First-principles data

| compound | symmetry | method | result |
|---|---|---|---|
| Hf2TiCN | R3m | PBEsol | N(E) within ~0.2 eV of E_F 0.673 states/eV per atom; direction-averaged Drude plasma frequency 3.023 eV; ω_p (basal plane) 3.164 eV; intraband plasma energy for polarisation parallel to the c axis 2.722 eV; directionally averaged resistivity–mean free path product 12.64 10⁻¹⁶ Ω m²; bulk resistivity × MFP, basal plane 11.86 10⁻¹⁶ Ω m² |
| Ag2CuAl3 | Cmmm | mBEEF | N(E) within ~0.2 eV of E_F 0.349 states/eV per atom |
| MgCdSe2 | P4/mmm | LDA (VWN) | N(E) within ~0.2 eV of E_F 0.183 states/eV per atom; mean carrier speed at the Fermi energy 3.466 10⁵ m/s |
| Ti4WCo3 | P4/mmm | PBEsol | N(E) within ~0.2 eV of E_F 0.949 states/eV per atom; G_VRH 59.88 GPa; Hill-averaged Young's modulus 163.0 GPa; elastic tensor component C11 264.7 GPa; elastic tensor component C12 196.7 GPa; elastic tensor component C13 129.5 GPa |